Simulation summary

Formula	Symmetry	Method	Result
Nb2Ni9Al	No. 123	DFT-r2SCAN	absorption of a small sphere in water (400 to 700 nm) 8.8 μm²/μm³; absorption of a small sphere in water (700 to 1350 nm) 2.3 μm²/μm³
Gd2IrPb	No. 123	DFT-r2SCAN	interband ε2 (0.5 eV) 47; interband ε2 (0.75 eV) 44; interband ε2 (1 eV) 47; interband ε2 (1.25 eV) 34; interband ε2 (1.5 eV) 25; interband ε2 (2 eV) 21
LiCdWF8	I-4	r²SCAN+U	mean spins with what they induce (W) 1 μB
Y3Ag3HfSe8	No. 166	r²SCAN+rVV10	electron density of states mass 2.7 m_e; effective density of conduction states at 300 K 1.1e+20 per cm³; distance to the next conduction band 0.00 eV; hole mass 0.59 m_e; hole density of states mass 3.8 m_e; effective density of valence states at 300 K 1.8e+20 per cm³
Cs2AgNbS4	No. 70	r²SCAN+rVV10	elastic constant (C11) 65.0 GPa; elastic constant (C12) 13.2 GPa; elastic constant (C13) 7.8 GPa; elastic constant (C22) 25.4 GPa; elastic constant (C23) 12.3 GPa; elastic constant (C33) 26.4 GPa
V6FeCo	No. 139	DFT-r2SCAN	electrons per atom (filled shells, V 3d) 4.0; band centre from the Fermi level (filled shells, V 3d) -1.78 eV; electrons per atom (filled shells, Fe 3d) 6.8; band centre from the Fermi level (filled shells, Fe 3d) -2.53 eV; electrons per atom (filled shells, Co 3d) 7.7; band centre from the Fermi level (filled shells, Co 3d) -2.89 eV
SnS2 (stannic sulfide)	No. 227	DFT-r2SCAN	field gradient Vzz (Sn) -1.36 ×10²¹ V/m²; field gradient's asymmetry (Sn) 0.00; field gradient Vzz (S) -6.07 ×10²¹ V/m²; field gradient's asymmetry (S) 0.00; quadrupole coupling size (S) 10.2 MHz; highest NQR line (S) 5.09 MHz
La3AlSe2	Immm	r²SCAN+rVV10	mean Bader basin volume (La) 24.9 Å³; mean Bader basin volume (Al) 37.2 Å³; mean Bader basin volume (Se) 33.2 Å³
In2SnS	I-42d	GW (G0W0@HSE06)	calculated least direct gap 0.33 eV; quasiparticle weight at valence top 0.73; quasiparticle weight at conduction bottom 0.75
CsEu2I5	No. 14	r²SCAN+rVV10 shifted to the HSE06 gap	refractive index at long wavelengths 1.92; electronic permittivity 3.68; refractive index at 589 nm 1.96; birefringence at long wavelengths 0.001; birefringence at 589 nm 0.003; Abbe number 28
SrMg2Au2Ge2	R-3m	DFT-r2SCAN	bulk modulus 67 GPa
Ni4CuSb	No. 12	DFT-r2SCAN	width of hyperbolic range 0.00 eV; mean interband ε2 from 800 to 2500 nm 36
Ni5Sb(PO4)6	No. 146	DFT-HSE06	calculated band gap 0.88 eV
Hg3GeTe2F6	No. 12	r²SCAN+rVV10	electrons per atom (filled shells, Te 5s) 1.9; band centre from the valence band top (filled shells, Te 5s) -10.33 eV; electrons per atom (filled shells, Te 5p) 4.4; band centre from the valence band top (filled shells, Te 5p) -1.60 eV; electrons per atom (filled shells, F 2p) 5.7; band centre from the valence band top (filled shells, F 2p) -3.09 eV
CuInTi4Se8	No. 160	DFT-r2SCAN	bulk over shear modulus 2.57; longitudinal sound speed 4.60 km/s; transverse sound speed 2.33 km/s; mean sound speed 2.61 km/s; Debye temperature 276 K; minimum lattice thermal conductivity 0.65 W/(m K)
C24H20Cd2Cl2N12O2	P-1	DFT-HSE06	calculated least direct gap 2.80 eV; calculated band gap with spin-orbit coupling 2.80 eV